DFT results

| Crystal | Space group | System | Method | Remark | Configurational energy (Immm ordering taken as zero) [meV atom⁻¹] |
|---|---|---|---|---|---|
| Sn3SiO8 | Cmmm | - | optB86b-vdW | doubtful: it includes the strain energy of another functional's geometry | -14.76 |
| Ge3SiO8 | Pmm2, No. 25 | - | PBEsol | doubtful: it includes the strain energy of another functional's geometry | 3.458 |
| TiHf2N3 | C2/m, No. 12 | ordered C2/m structure | PET-OMAD-S (machine-learned potential) | - | 2.328 |
| Hf3SiO8 | Cmmm, No. 65 | ordered Pmmm structure | PBE | - | -3.893 |
| GeSi3O8 | Pmm2 | - | PBE | doubtful: it includes the strain energy of another functional's geometry | 3.576 |
| TiHf3O8 | Cmmm, No. 65 | - | PBE | doubtful: it includes the strain energy of another functional's geometry | -0.801 |
| Sn3GeO8 | Pmmm | - | PBEsol | - | 19.78 |
| Ti2VCN2 | C2/m | C2/m order | LDA (VWN) | doubtful: it includes the strain energy of another functional's geometry | -1.344 |